Calculations on Nb substituting for Zn in ZnTe [F-43m] (1 in 16) with r2SCAN+D3(BJ) yield a ΔE$_{sub}$ of 2.7 eV.

With r2SCAN, we obtain for a zinc-on-aluminum substitution in MgAl$_{2}$O$_{4}$ spinel [Fd-3m] (1 of 16 replaced) a ΔE$_{sub}$ of 6.4 eV.

Calculations on Ti substituting for Sc (12-fold site) in Sc6RhAs2 [P31m] (1 in 18) with PBEsol yield a ΔE$_{sub}$ of 0.2 eV.

Calculations on a nickel-on-copper substitution (site 2 of 2) in hexagonal Y$_{2}$Cu$_{2}$Te [P-6m2] (1 of 12 replaced) with GAM (remark: doubtful: it includes the strain energy of another functional's geometry) yield a ΔE$_{sub}$ of -0.4 eV.

With PBEsol, we obtain for a titanium-on-hafnium substitution (site 2 of 2) in trigonal Hf$_{3}$Ta$_{2}$NbC$_{6}$ [P-3m1] (1 of 9 replaced) a ΔE$_{sub}$ of 0.3 eV.

With optB88-vdW, we obtain for a calcium-on-magnesium substitution in tetragonal SrMgTiPt$_{2}$ [I-4m2] (1 of 5 replaced) (remark: doubtful: it includes the strain energy of another functional's geometry) a ΔE$_{sub}$ of 0.5 eV.

Calculations on Nb substituting for Zr (site 3 of 3) in HfZr5In6 [Immm] (1 in 15) with r2SCAN yield a ΔE$_{sub}$ of 0.8 eV.

With PBEsol, we obtain for a silicon-on-phosphorus substitution (site 5 of 5) in trigonal Al$_{6}$P$_{5}$Sb [P3m1] (1 of 15 replaced) a ΔE$_{sub}$ of 1.7 eV.

Calculations on a zirconium-on-titanium substitution (14-fold site) in orthorhombic Ti$_{3}$SiC [Cmcm] (1 of 18 replaced) with HSE06 yield a ΔE$_{sub}$ of 0.3 eV.

Calculations on a manganese-on-magnesium substitution (site 2 of 3) in orthorhombic Mg$_{5}$Sb [Cmmm] (1 of 30 replaced) with r2SCAN yield a ΔE$_{sub}$ of 0.2 eV.

Calculations on a cadmium-on-aluminum substitution (site 2 of 7) in rhombohedral Al$_{7}$P$_{3}$As$_{4}$ [R3m] (1 of 21 replaced) with optB88-vdW (remark: doubtful: it includes the strain energy of another functional's geometry) yield a ΔE$_{sub}$ of 2.0 eV.

Calculations on a germanium-on-silicon substitution (site 5 of 5) in monoclinic Ti$_{3}$Si$_{5}$C$_{8}$ [Cm] (1 of 10 replaced) with WC (remark: doubtful: it includes the strain energy of another functional's geometry) yield a ΔE$_{sub}$ of 1.3 eV.

With TM, we obtain for As substituting for Ge (9-fold site) in Ca5Ge3 [I4/mcm] (1 in 12) (remark: doubtful: it includes the strain energy of another functional's geometry) a ΔE$_{sub}$ of -1.3 eV.

With PET-OMat-S (machine-learned potential), we obtain for a zinc-on-aluminum substitution (site 1 of 3) in tetragonal TaRh$_{4}$Al$_{5}$ [P4/mmm] (1 of 20 replaced) a ΔE$_{sub}$ of 1.0 eV.

With HSE06, we obtain for a silver-on-palladium substitution (6-fold site) in trigonal LuPdAl [P31m] (1 of 9 replaced) a ΔE$_{sub}$ of 1.9 eV.

With PBEsol, we obtain for a selenium-on-sulfur substitution (next to 3 Cd) in monoclinic PbCd$_{3}$S$_{4}$ [Cm] (1 of 16 replaced) a ΔE$_{sub}$ of 0.2 eV.